First-principles data

r²SCAN+rVV10 gives Pm-3m MgAg(110) on C2/c Y2SiO5(20-1) a d_min (film–substrate) of 2.02 Å and an interface dipole Δ of 1.51 eV.
r²SCAN+rVV10 gives Im-3m Na(111) on P6/mmm YCu5(10-10), fit 4 a work of separation W_sep of 1.36 J m⁻², a d_min (film–substrate) of 2.71 Å and a work function difference (Na minus YCu5) of -1.70 eV.
r²SCAN+rVV10 predicts that an orthorhombic BaTiO3(100)/orthorhombic Ba5Sb4(100) stack has a work of separation W_sep of 1.30 J m⁻², a d_min (film–substrate) of 2.49 Å and an interface dipole Δ of -0.803 eV.
r²SCAN+rVV10 gives a tetragonal TaO2(110)/cubic PbTiO3(100) stack (remark: this method failed a lab check: work of separation) a work of separation W_sep of 1.94 J m⁻².
r²SCAN+rVV10 with HSE06 band edges gives hexagonal CdS(0001)B on rhombohedral Ga2O3(0001), lattice match 2 a valence band offset E_v(CdS) − E_v(Ga2O3) of 0.583 eV and a conduction band offset E_c(CdS) − E_c(Ga2O3) of -1.86 eV.
DFT-r2SCAN gives In2Pu6C (#225) a heat of formation of -0.44 eV/atom.
r²SCAN+rVV10 gives a bcc Cr(100)/orthorhombic PbZrO3(001) stack a d_min (film–substrate) of 1.97 Å and an interface dipole Δ of 1.64 eV.
r²SCAN+rVV10 gives a fcc Pt(110)/fluorite-type PtIn2(110) stack, lattice match 2 a work of separation W_sep of 3.28 J m⁻², a d_min (film–substrate) of 2.60 Å and a work function difference (Pt minus PtIn2) of 0.974 eV.
r²SCAN+rVV10 gives a trigonal SnSe2(0001)/rhombohedral InSe(0001) stack a work of separation W_sep of 0.273 J m⁻², a d_min (film–substrate) of 3.83 Å and an interface dipole Δ of 0.109 eV.
r²SCAN+rVV10 predicts that P-4m2 AlInAs2(100) [zincblende (110)] on R-3m NaHF2(01-12) has a work of separation W_sep of 0.645 J m⁻², a d_min (film–substrate) of 1.81 Å and an interface dipole Δ of 2.01 eV.
r²SCAN+rVV10 predicts that bilayer Ta4Co2PdSe12 (remark: this method failed a lab check: work of separation) has an ideal work of separation of 0.343 J m⁻².
r²SCAN+rVV10 gives an InSe(0001) [P-6m2]/monoclinic SrAl4O7(110) stack, lattice match 2 a work of separation W_sep of 0.401 J m⁻², a d_min (film–substrate) of 2.60 Å and an interface dipole Δ of -0.301 eV.
r²SCAN+rVV10 predicts that Fm-3m Co(111) on F-43m CdTe(110) (remark: this method failed a lab check: work of separation) has a work of separation W_sep of 1.42 J m⁻².
r²SCAN+rVV10 with HSE06 band edges gives rhombohedral Ba2PCl(10-14) on tetragonal SnO2(100) a valence band offset E_v(Ba2PCl) − E_v(SnO2) of 2.67 eV and a conduction band offset E_c(Ba2PCl) − E_c(SnO2) of 1.64 eV.
r²SCAN+rVV10 gives Pm-3m SmRh(110) on Im-3m Mo(110), fit 2 a work of separation W_sep of 3.35 J m⁻², a d_min (film–substrate) of 2.48 Å and a work function difference (SmRh minus Mo) of -1.17 eV.
a dielectric-dependent hybrid+SOC predicts that the junction between β-(InxGa1−x)2O3 (x = 0.25) and β-AlxIn1−xGaO3 (x = 0.5) (substrate: β-In0.5Ga1.5O3(−201)) (remark: this method failed a lab check: barrier for holes) has a valence band offset E_v(β-In0.5Ga1.5O3) − E_v(β-Al0.5In0.5GaO3) of -0.0949 eV.
r²SCAN+rVV10 with HSE06 band edges gives a fcc Au(100)/monoclinic Y2GeO5(10-1) Schottky contact (remark: this method failed a lab check: a barrier's change between two metals on one substrate) an electron Schottky barrier of 2.67 eV and a hole Schottky barrier of 3.19 eV.
r²SCAN+rVV10 gives a CuAl2-type FeSn2(110)/cubic Fe4N(111) stack a work of separation W_sep of 2.74 J m⁻², a d_min (film–substrate) of 2.55 Å and a work function difference (FeSn2 minus Fe4N) of -0.356 eV.
r²SCAN+rVV10 predicts that a bcc Na(110)/hexagonal Ni3N(10-11) stack has a work of separation W_sep of 1.60 J m⁻², a d_min (film–substrate) of 2.40 Å and a work function difference (Na minus Ni3N) of -1.47 eV.
r²SCAN+rVV10 gives the 2D heterostructure Bi2Te3/PtSeS a binding energy per unit area of 14.7 meV Å⁻², an interlayer separation of 3.39 Å and an interface dipole Δ of -0.215 eV.
r²SCAN+rVV10 with HSE06 band edges gives orthorhombic MgGeN2(010) on orthorhombic Sr2Ge(001) a valence band offset E_v(MgGeN2) − E_v(Sr2Ge) of -2.27 eV and a conduction band offset E_c(MgGeN2) − E_c(Sr2Ge) of 1.12 eV.
r²SCAN+rVV10 predicts that I4/mmm Rb2HgO2(001) on Pm-3m CsPbBr3(100) has a work of separation W_sep of 0.415 J m⁻², a d_min (film–substrate) of 2.61 Å and an interface dipole Δ of -2.90 eV.
DFT-r2SCAN predicts that MnY2C4 (#72) has a density of 4.99 g/cm3, an energy relative to competing phases of 24 meV per atom, a cohesive energy of the solid of 6.35 eV/atom and a D(E_F) of 0.30 per eV per atom.
r²SCAN+rVV10 gives a hexagonal BaAg5(11-21)/tetragonal Ba4Sb2O(001) stack a d_min (film–substrate) of 2.91 Å and an interface dipole Δ of 0.912 eV.